1. inverse trirutile Cr<sub>2</sub>WO<sub>6</sub> [P4<sub>2</sub>/mnm, no. 136]: r2SCAN+U (remark: without LO-TO splitting) top optical phonon 861 cm-1
2. zabuyelite (Li<sub>2</sub>CO<sub>3</sub>), holes in the valence band: r2SCAN + SOC (remark: The holes are so heavy that they may hop rather than move in bands, which the calculation assumes) Seebeck coefficient at 600 K (doping 1e+18 per cm³) 863 μV/K, Seebeck coefficient at 600 K (doping 1e+19 per cm³) 664 μV/K, Seebeck coefficient at 600 K (doping 1e+20 per cm³) 466 μV/K, Seebeck coefficient at 600 K (doping 1e+21 per cm³) 266 μV/K